Calculated properties

* amorphous InZnO_x (In/Zn = 1/1), Zn atom (bonded to 4 O; 2.70 Å from the defect) at interstitial H (charge -1; as H on metal; nearest metals Zn at 1.6 Å, In at 2.0 Å, In at 2.7 Å, Zn at 2.7 Å and Zn at 2.8 Å): r²SCAN (remark: not checked against measurements; a learned potential made the glass; usually not the lowest form at this charge; includes a lasting rearrangement of the glass; without the cell's charged background, about 0.2 eV higher per unit of positive charge; with the core hole its sign may differ) initial-state Zn 1s core-level shift (CLS) from the mean Zn binding energy in the defect-free film 0.41 eV, ΔEB(Zn 1s, initial state) with respect to the same site in the defect-free cell 0.21 eV
* amorphous In-Ga-Zn-O (In:Ga:Zn = 3:1:1), Zn atom (neighbours O at 1.94, 2.00, 2.15 and 2.17 Å; H at 1.68 Å; nearest metal In at 2.88 Å; 1.45 Å from the defect) at an O vacancy holding one H (charge +1; as H on metal; the missing O was bonded to 2 In and 2 Zn; nearest metals Zn at 1.5 Å, In at 2.2 Å, In at 2.3 Å, Zn at 2.3 Å and Zn at 3.4 Å): r²SCAN (remark: not checked against measurements; a learned potential made the glass; without the cell's charged background, about 0.2 eV higher per unit of positive charge; with the core hole its sign may differ) initial-state Zn 1s core-level shift (CLS) from the mean Zn binding energy in the defect-free film 0.42 eV, ΔEB(Zn 1s, initial state) with respect to the same site in the defect-free cell 0.19 eV
* InGaZnO₄ quenched into the amorphous state at 3 K ps⁻¹, Zn atom (bonded to 4 O; 3.40 Å from the defect) at an O vacancy with one H 2.1 Å away (charge -1; as H on metal; the missing O was bonded to 2 In, 1 Ga and 1 Zn; the metals nearest to the vacant site are In at 1.3 Å, In at 2.1 Å, Ga at 2.3 Å, Zn at 2.7 Å and Ga at 3.4 Å): r²SCAN (remark: not checked against measurements; a learned potential made the glass; metals trap two of the electrons, and in HSE06 such forms are almost never as stable as charge +1; without the cell's charged background, about 0.2 eV higher per unit of positive charge; with the core hole its sign may differ) initial-state Zn 1s core-level shift (CLS) from the mean Zn binding energy in the defect-free film 0.55 eV, ΔEB(Zn 1s, initial state) with respect to the same site in the defect-free cell 0.29 eV
* amorphous In-Ga-Zn oxide (In:Ga:Zn = 2:1:3), Zn atom (bonded to 4 O; 2.81 Å from the defect) at interstitial H (charge +1; as a hydroxyl; nearest metals In at 2.4 Å, Zn at 2.4 Å, Zn at 2.5 Å, Zn at 2.6 Å and Zn at 2.7 Å): r²SCAN (remark: not checked against measurements; a learned potential made the glass; without the cell's charged background, about 0.2 eV higher per unit of positive charge; with the core hole its sign may differ) initial-state Zn 1s core-level shift (CLS) from the mean Zn binding energy in the defect-free film 0.04 eV, ΔEB(Zn 1s, initial state) with respect to the same site in the defect-free cell 0.09 eV